DFT results

Within optB86b-vdW on r²SCAN geometries, Hf migration by the vacancy mechanism in Pd2Si in P-62m (on Pd's site, paired with a vacancy of Pd) (remark: not checked against measurements; activation energies built on it missed their lab check) is found to have a barrier to migration parallel to the (001) plane of 1.47 eV, an upper bound on the barrier to 3D long-range migration, Em of 1.93 eV and a highest saddle-point energy for solute jumps, relative to the most stable solute–vacancy pair of 1.47 eV.

diffusion of the pair of substitutional Cl and a vacancy on Al sites along the Σ3 (112)[1-10] symmetric tilt grain boundary in CsCl-type NiAl was studied in RPBE (remark: not checked against measurements; the defect's lowest form includes an antisite, and might come apart; a path might leave an antisite behind; a lower path may exist), where its migration barrier along [1-10] equals 2.10 eV, its migration barrier along [11-1] equals 2.30 eV, its lowest-direction migration energy relative to bulk equals 0.25 eV and its migration barrier in the easiest direction minus the bulk's, plus the segregation energy equals -0.79 eV.

Within DFT-r2SCAN, Li migration by the interstitial mechanism in V2AlC in P63/mmc (remark: not checked against measurements; a structure wasn't relaxed in its final electronic state) is found to have a barrier to migration parallel to the (001) plane of 0.72 eV, an upper bound on the barrier to 3D long-range migration, Em of 3.92 eV and a solution energy at the highest saddle point, relative to bulk Li of 3.45 eV.

Within DFT-r2SCAN, diffusion of the B_Ga-V_Ga complex in gallium(III) antimonide (path: the lowest for long-range travel, charge -3) (remark: not checked against measurements) is found to have a diffusion barrier of 2.59 eV, a volume of migration, defined as +∂Em/∂p of 0.9 Å^3, a strain derivative of the migration barrier for biaxial strain in the (001) plane (tensile positive), minimum over orientations of -57 meV/%, a biaxial strain sensitivity of the activation energy for migration, (001) plane, tension positive, signed maximum over orientations of 46 meV/%, a smallest signed change in migration barrier per unit tensile strain over all orientations, uniaxial stress along [110] of -35 meV/% and a max. dE_m/dε over orientations (uniaxial stress ∥ [110], tensile ε > 0) of 74 meV/%.

Y migration by the vacancy mechanism in Ti5Si3 in P63/mcm (on Ti's site, paired with a vacancy of Ti) was studied in RPBE on r²SCAN geometries (remark: not checked against measurements; an upper bound; activation energies built on it missed their lab check), where its migration energy along [001] equals 2.62 eV, its upper bound on the barrier to 3D long-range migration, Em equals 3.92 eV and its highest saddle-point energy for solute jumps, relative to the most stable solute–vacancy pair equals 1.57 eV.

Within DFT-r2SCAN, Cr interstitial migration in Ti2AlN in P63/mmc, No. 194 (remark: not checked against measurements) is found to have a barrier to migration parallel to the (001) plane of 0.29 eV, an upper bound on the barrier to 3D long-range migration, Em of 5.64 eV and a solution energy at the highest saddle point, relative to bulk Cr of 3.40 eV.

Within PBEsol on r²SCAN geometries, Cd interstitial migration in nickel disilicide in Fm-3m, No. 225 (remark: not checked against measurements) is found to have an Em (3D) of 1.75 eV and a solution energy at the highest saddle point, relative to bulk Cd of 6.24 eV.

Within PBEsol on r²SCAN geometries, Nb interstitial migration in tungsten mononitride in Pm-3m, No. 221 (remark: not checked against measurements; a lower path may be missing) is found to have a migration energy along [001] of 7.04 eV, an upper bound on the barrier to 3D long-range migration, Em of 7.68 eV and a solution energy at the highest saddle point, relative to bulk Nb of 5.93 eV.